Simulation summary

- MgTaI4 in R-3m: rVV10 volume per atom 31.9 Å3/atom